First-principles data

PET-MAD-S 1.6+D3(BJ) (machine-learned potential) run on La2S2HF (Ama2) finished: bulk modulus = 83 GPa
DFT (PBEsol) run on CuCd2GaS4 (#121), -1% uniaxial strain parallel to [001] finished: V/N = 21.4 A^3/atom
r2SCAN+D3(BJ) run on InGa4AlSb6 (Pmm2) finished: electron effective mass = 0.03 m₀
SevenNet-0 (machine-learned potential) run on Ag2GaBSe4 (Aem2) finished: V/N = 22.7 A^3/atom
DD-RSH-CAM run on InAlAs2 (P3m1), -3% biaxial strain in the (11-20) plane, other dimensions held finished: computed band gap = 1.65 eV
r2SCAN meta-GGA run on Rb2CuRhF6 (#225) finished: computed band gap = 0.74 eV
r2SCAN meta-GGA run on Mn3NP (#63), ferromagnetic finished: magnetization M = 1.66 μB per atom
HSE06 hybrid DFT run on Be4Zn2Se5Te (#156), (0001) in-plane biaxial strain of -0.5% finished: strain along the (0001) plane normal = 0.206 %
DFT-LDA run on Hg3ZnS2Se2 (#35), -2% uniaxial strain parallel to [100] finished: computed band gap = 0.00 eV
DFT (PBEsol) run on Cs2AgSbF6 (#225) finished: median ħω of optical transitions = 8.402 eV
DFT (PBEsol) run on In3GaAsSb3 (R3m), -1.6% biaxial strain in the (10-10) plane finished: V/N = 30.9 A^3/atom
r2SCAN meta-GGA run on Na2MgSnS4 (I-42m) finished: formation energy per atom = -1.15 eV/atom
HSE06+D3 run on Hf2SnS5Se (#156), (0001) in-plane biaxial strain of +3% finished: computed minimum direct band gap = 2.288 eV, directional harmonic mean hole mass ⟨1/m_h*⟩⁻¹ = 0.346 m₀, mean in-plane normal stress in the tension-positive convention = 4.375 GPa
DFT (PBEsol) run on Mn2Co5Pt (P4mm) finished: magnetization M = 1.90 μB per atom
DFT (PBEsol) run on Ga2Si2S5O (#8) finished: Voigt–Reuss–Hill shear modulus = 39.41 GPa, polycrystalline Young's modulus (Hill) = 100.3 GPa, ν_H = 0.272, longitudinal wave velocity of the polycrystalline aggregate = 6.049 km s⁻¹, polycrystalline transverse sound velocity = 3.385 km s⁻¹
LAK run on post-perovskite MgGeO3 (Cmcm), -0.5% biaxial strain in the (001) plane finished: directional harmonic mean hole mass ⟨1/m_h*⟩⁻¹ = 1.615 m₀, E_strained − E_unstrained = 0.793 meV/atom, mean in-plane normal stress in the tension-positive convention = -2.245 GPa